When holes in MgO₃Zn₂ [Cc, No. 9] is calculated with HSE06 + SOC, the Seebeck coefficient at 300 K and a carrier concentration of 1e+18 cm⁻³ is 687 μV K⁻¹, the Seebeck coefficient at 300 K and a carrier concentration of 1e+19 cm⁻³ is 490 μV K⁻¹, the Seebeck coefficient at 300 K and a carrier concentration of 1e+20 cm⁻³ is 299 μV K⁻¹ and the Seebeck coefficient at 300 K and a carrier concentration of 1e+21 cm⁻³ is 137 μV K⁻¹. When holes in P₂Sr₂Zn [Cmc2₁, No. 36] is calculated with HSE06 + SOC, the Seebeck coefficient at 300 K and a carrier concentration of 1e+18 cm⁻³ is 422 μV K⁻¹, the Seebeck coefficient at 300 K and a carrier concentration of 1e+19 cm⁻³ is 232 μV K⁻¹, the Seebeck coefficient at 300 K and a carrier concentration of 1e+20 cm⁻³ is 93 μV K⁻¹ and the Seebeck coefficient at 300 K and a carrier concentration of 1e+21 cm⁻³ is 43 μV K⁻¹.